| crystal | system | functional | remark | result |
|---|---|---|---|---|
| the reaction Ir(hfac)(CO)2* → Ir(hfac)(CO)* + CO* on Ir(211) precovered with 7.7 O per nm² | 1.82 nm² cell, hfac: hexafluoroacetylacetonate | harmonic transition-state theory on r²SCAN+rVV10//rev-vdW-DF2 | the same calculation in rev-vdW-DF2 missed its lab check on clean surfaces' barriers; the barrier may be far too high, as the path may not begin at the reactant's lowest pose; may be too fast, as any rise to the separated fragments isn't counted | log10 of the forward rate coefficient in s⁻¹ at 200 °C 6.4; log10 of the forward rate coefficient in s⁻¹ at 300 °C 7.6; log10 of the forward rate coefficient in s⁻¹ at 400 °C 8.5; log10 of the reactive sticking probability at 300 °C, assuming no blocking by the layer 0.0 |
| AlH2F* → AlHF* + H* on the Al-terminated NiAl(100) surface | - | harmonic transition-state theory on RPBE//rev-vdW-DF2 | - | log10 of the forward rate coefficient in s⁻¹ at 200 °C 9.7; log10 of the forward rate coefficient in s⁻¹ at 300 °C 10.3; log10 of the forward rate coefficient in s⁻¹ at 400 °C 10.8; lg(k_rev/s⁻¹) at 300 °C, site-normalised, unit coverages 8.2; log10 of the reaction probability per incident gas molecule at 300 °C 0.0 |
| reaction CO* → C* + O* on Si/Ti-terminated C54-TiSi2(131) (axes a < b < c) | - | harmonic transition-state theory on r²SCAN+rVV10//rev-vdW-DF2 | the same calculation in rev-vdW-DF2 missed its lab check on barriers | log10 of the forward rate coefficient in s⁻¹ at 200 °C 1.8; log10 of the forward rate coefficient in s⁻¹ at 300 °C 3.7; log10 of the forward rate coefficient in s⁻¹ at 400 °C 5.1; log10 of the reaction probability per incident gas molecule at 300 °C 0.0 |
| elementary reaction Al(CH3)3Cl(ads) + ZrCl3(ads) → Al(CH3)2Cl(ads) + Zr(CH3)Cl3(ads) on the Al-terminated (110) surface of ZrAl3 (D0_23) | - | harmonic transition-state theory on rev-vdW-DF2 | this method missed its lab check on barriers; the path's real top is probably higher; only an estimate, as no saddle converged | log10 of the forward rate constant in site⁻¹ s⁻¹ at 200 °C and unit coverages 11.0; log10 of the forward rate constant in site⁻¹ s⁻¹ at 300 °C and unit coverages 11.3; log10 of the forward rate constant in site⁻¹ s⁻¹ at 400 °C and unit coverages 11.4; lg(k_rev/s⁻¹) at 300 °C, site-normalised, unit coverages 2.8 |
| CH3N(CH2)CH2* → CH3N(CH)CH2* + H* on the Al-terminated Ni2Al3(10-11) surface | - | harmonic transition-state theory on rev-vdW-DF2 | this method missed its lab check on barriers | log10 of the forward rate coefficient in s⁻¹ at 200 °C 2.1; log10 of the forward rate coefficient in s⁻¹ at 300 °C 4.2; log10 of the forward rate coefficient in s⁻¹ at 400 °C 5.7; lg(k_rev/s⁻¹) at 300 °C, site-normalised, unit coverages 5.4 |
| the reaction CoH(PF3)4* → Co(PF3)4* + H* on Co(0001) | - | harmonic transition-state theory on rev-vdW-DF2 | this method missed its lab check on barriers; it probably has a faster way to split | log10 of the forward rate coefficient in s⁻¹ at 200 °C 10.6; log10 of the forward rate coefficient in s⁻¹ at 300 °C 11.0; log10 of the forward rate coefficient in s⁻¹ at 400 °C 11.3; lg(k_rev/s⁻¹) at 300 °C, site-normalised, unit coverages 5.7; log10 of the reaction probability per incident gas molecule at 300 °C -2.1 |
| hydrogen transfer to the surface (HCN* → CN* + H*) on Si-terminated Mo3Si(110) with an initial Si adatom density of 17.7 nm⁻² | cell cross-section 1.35 nm^2 | harmonic transition-state theory on optB88-vdW//rev-vdW-DF2 | the same calculation in rev-vdW-DF2 missed its lab check on clean surfaces' barriers; the surface itself rearranges; the search may have missed a lower arrangement of the layer; the saddle is mainly another motion than the bond's breaking | log10 of the forward rate coefficient in s⁻¹ at 200 °C -0.6; log10 of the forward rate coefficient in s⁻¹ at 300 °C 2.2; log10 of the forward rate coefficient in s⁻¹ at 400 °C 4.1; log10 of the reaction probability per incident gas molecule at 300 °C -3.2 |
| Al–CH3CH(CH2)CH3 bond cleavage in Al(CH3CH(CH2)CH3)(EtCp)*, giving Al(EtCp)* and CH3CH(CH2)CH3*, on Al/Ru-terminated RuAl(110) | - | harmonic transition-state theory on r²SCAN+rVV10//rev-vdW-DF2 | the same calculation in rev-vdW-DF2 missed its lab check on barriers; an adsorbate's ring lies on the surface, and has nearly left its metal; the slab's lower magnetic state isn't used | log10 of the forward rate coefficient in s⁻¹ at 200 °C 5.8; log10 of the forward rate coefficient in s⁻¹ at 300 °C 6.9; log10 of the forward rate coefficient in s⁻¹ at 400 °C 7.7 |
| the reaction chd* → cyclo[CH2CHCHCHCHCH]* + H* on Mo(110) precovered with 2.3 (EtCp) per nm² | 1.75 nm² cell, chd: 1,3-cyclohexadiene | harmonic transition-state theory on rev-vdW-DF2 | this method missed its lab check on clean surfaces' barriers; may be too fast, as any rise to the separated fragments isn't counted | log10 of the forward rate coefficient in s⁻¹ at 200 °C 12.4; log10 of the forward rate coefficient in s⁻¹ at 300 °C 12.6; log10 of the forward rate coefficient in s⁻¹ at 400 °C 12.7 |
| elementary step cyclo[CH(SiH)CHCHCHCH]_ads → Cp_ads + SiH_ads at the cobalt/silicon-terminated CoSi2(110) surface | - | harmonic transition-state theory on optB88-vdW//rev-vdW-DF2 | the same calculation in rev-vdW-DF2 missed its lab check on barriers | log10 of the forward rate coefficient in s⁻¹ at 200 °C 7.9; log10 of the forward rate coefficient in s⁻¹ at 300 °C 9.0; log10 of the forward rate coefficient in s⁻¹ at 400 °C 9.8; lg(k_rev/s⁻¹) at 300 °C, site-normalised, unit coverages 5.5 |
| reaction Ru(EtCp)2* → Ru(cyclo[C(CH2CH3)CCHCHCH])(EtCp)* + H* on Ru(10-15) precovered with 5.9 O per nm² | cell cross-section 1.69 nm^2 | harmonic transition-state theory on rev-vdW-DF2 | this method missed its lab check on clean surfaces' barriers; the layer rearranges into a higher form than its reference, and a lower one may exist; an adsorbate's ring lies on the surface, and has nearly left its metal; an adsorbed state may be short-lived; the search may have missed a lower arrangement of the layer; may be too fast, as any rise to the separated fragments isn't counted | log10 of the forward rate coefficient in s⁻¹ at 200 °C 6.3; log10 of the forward rate coefficient in s⁻¹ at 300 °C 7.6; log10 of the forward rate coefficient in s⁻¹ at 400 °C 8.5 |
| reaction SiC(CH3)(NCH3)2* → Me-amd* + Si* on Ni/Si-terminated NiSi(010) (axes b < a < c) | Me-amd: N,N'-dimethylacetamidinate | harmonic transition-state theory on RPBE//rev-vdW-DF2 | the surface itself rearranges; a pose that displaces a surface atom is lower | log10 of the forward rate coefficient in s⁻¹ at 200 °C 11.0; log10 of the forward rate coefficient in s⁻¹ at 300 °C 11.4; log10 of the forward rate coefficient in s⁻¹ at 400 °C 11.7 |
| elementary step cyclo[CH(SiCl)CHCHCHCH]_ads → Cp_ads + SiCl_ads at the silicon/titanium-terminated Ti5Si3(0001) surface | - | harmonic transition-state theory on RPBE//rev-vdW-DF2 | the program warned about an electronic state; only an estimate, as no saddle converged | log10 of the forward rate coefficient in s⁻¹ at 200 °C 13.0; log10 of the forward rate coefficient in s⁻¹ at 300 °C 13.1; log10 of the forward rate coefficient in s⁻¹ at 400 °C 13.1; lg(k_rev/s⁻¹) at 300 °C, site-normalised, unit coverages 3.8 |
| the reaction SiH2I2* → SiHI2* + H* on Si-terminated NbSi2(10-12) precovered with 3.9 N(CH3)2 per nm² | 1.53 nm² cell | harmonic transition-state theory on RPBE//rev-vdW-DF2 | an adsorbed state may be short-lived; it may split as it lands; the surface itself rearranges; the layer rearranges into a higher form than its reference, and a lower one may exist; only an estimate, as no saddle converged; the reactant is unbound in this method, so this means little | log10 of the forward rate coefficient in s⁻¹ at 200 °C -7.5; log10 of the forward rate coefficient in s⁻¹ at 300 °C -4.1; log10 of the forward rate coefficient in s⁻¹ at 400 °C -1.7 |
| the reaction HCHO* → HCO* + H* on Al/Cu-terminated η2-CuAl(001) (axes b < c < a) | - | harmonic transition-state theory on rev-vdW-DF2 | this method missed its lab check on barriers | log10 of the forward rate coefficient in s⁻¹ at 200 °C 5.2; log10 of the forward rate coefficient in s⁻¹ at 300 °C 6.6; log10 of the forward rate coefficient in s⁻¹ at 400 °C 7.5; lg(k_rev/s⁻¹) at 300 °C, site-normalised, unit coverages 11.4; log10 of the reaction probability per incident gas molecule at 300 °C 0.0 |
| SiHCl3* → SiHCl2* + Cl* on I-precovered, Si-terminated tetragonal MoSi2(112) (5.6 I/nm²) | cell cross-section 1.24 nm^2 | harmonic transition-state theory on r²SCAN+rVV10//rev-vdW-DF2 | the same calculation in rev-vdW-DF2 missed its lab check on clean surfaces' barriers; the surface itself rearranges; the barrier may be too high, as the path starts above the reactants' lowest state; the layer rearranges into a higher form than its reference, and a lower one may exist; the search may have missed a lower arrangement of the layer | log10 of the forward rate coefficient in s⁻¹ at 200 °C -10.1; log10 of the forward rate coefficient in s⁻¹ at 300 °C -6.3; log10 of the forward rate coefficient in s⁻¹ at 400 °C -3.6 |
| reaction Al(acac)Cl* → Al(acac)* + Cl* on Al/Cu-terminated θ-CuAl2(101) | acac: acetylacetonate | harmonic transition-state theory on r²SCAN+rVV10//rev-vdW-DF2 | the same calculation in rev-vdW-DF2 missed its lab check on barriers | log10 of the forward rate coefficient in s⁻¹ at 200 °C 8.4; log10 of the forward rate coefficient in s⁻¹ at 300 °C 9.4; log10 of the forward rate coefficient in s⁻¹ at 400 °C 10.2 |
| the reaction HCOOH* → HCO* + OH* on Rh(211) precovered with 9.4 CO per nm² | 1.07 nm² cell | harmonic transition-state theory on optB88-vdW//rev-vdW-DF2 | the same calculation in rev-vdW-DF2 missed its lab check on clean surfaces' barriers | log10 of the forward rate coefficient in s⁻¹ at 200 °C -7.6; log10 of the forward rate coefficient in s⁻¹ at 300 °C -4.1; log10 of the forward rate coefficient in s⁻¹ at 400 °C -1.7; lg(k_rev/s⁻¹) at 300 °C, site-normalised, unit coverages 1.5; log10 of the reactive sticking probability at 300 °C, assuming no blocking by the layer -14.4 |
| C–SiH3 bond scission in cyclo[C(CH3)(SiH3)CHCHCHCH]* giving (MeCp)* + SiH3* on Si-terminated HfSi(210) (lattice axes b < c < a) | - | harmonic transition-state theory on r²SCAN+rVV10//rev-vdW-DF2 | the same calculation in rev-vdW-DF2 missed its lab check on barriers | log10 of the forward rate coefficient in s⁻¹ at 200 °C 9.5; log10 of the forward rate coefficient in s⁻¹ at 300 °C 10.2; log10 of the forward rate coefficient in s⁻¹ at 400 °C 10.6; lg(k_rev/s⁻¹) at 300 °C, site-normalised, unit coverages 3.0; log10 of the reaction probability per incident gas molecule at 300 °C 0.0 |
| reaction W(CH3)6* → W(CH3)5* + CH3* on Si-terminated tetragonal WSi2(112) precovered with 14.5 Si per nm² | cell cross-section 1.24 nm^2 | harmonic transition-state theory on r²SCAN+rVV10//rev-vdW-DF2 | the same calculation in rev-vdW-DF2 missed its lab check on clean surfaces' barriers; an adsorbed state may be short-lived; the search may have missed a lower arrangement of the layer; may be too fast, as any rise to the separated fragments isn't counted | log10 of the forward rate coefficient in s⁻¹ at 200 °C 6.6; log10 of the forward rate coefficient in s⁻¹ at 300 °C 8.0; log10 of the forward rate coefficient in s⁻¹ at 400 °C 8.9 |
| surface reaction Ni(CH3)Cl_ads → NiCl_ads + CH3_ads over Ni(111) | - | harmonic transition-state theory on r²SCAN+rVV10//rev-vdW-DF2 | the same calculation in rev-vdW-DF2 missed its lab check on barriers | log10 of the forward rate coefficient in s⁻¹ at 200 °C 9.0; log10 of the forward rate coefficient in s⁻¹ at 300 °C 9.6; log10 of the forward rate coefficient in s⁻¹ at 400 °C 10.1; lg(k_rev/s⁻¹) at 300 °C, site-normalised, unit coverages 10.2 |
| surface reaction CCHCHC(O)CCHCHC_ads → CCHCHCO_ads + CCHCHC_ads over Pt(111) | - | harmonic transition-state theory on optB88-vdW//rev-vdW-DF2 | the same calculation in rev-vdW-DF2 missed its lab check on barriers | log10 of the forward rate coefficient in s⁻¹ at 200 °C 3.5; log10 of the forward rate coefficient in s⁻¹ at 300 °C 5.2; log10 of the forward rate coefficient in s⁻¹ at 400 °C 6.4; lg(k_rev/s⁻¹) at 300 °C, site-normalised, unit coverages -0.8 |
| reaction Ni(PF3)* → Ni* + PF3* on Ni-terminated δ-Ni2Si(100) (axes b < a < c) precovered with 8.6 SiCl per nm² | cell cross-section 1.05 nm^2 | harmonic transition-state theory on optB88-vdW//rev-vdW-DF2 | the same calculation in rev-vdW-DF2 missed its lab check on clean surfaces' barriers; the layer rearranges into a higher form than its reference, and a lower one may exist; the layer has a lower arrangement that the search missed | log10 of the forward rate coefficient in s⁻¹ at 200 °C 10.9; log10 of the forward rate coefficient in s⁻¹ at 300 °C 11.4; log10 of the forward rate coefficient in s⁻¹ at 400 °C 11.7 |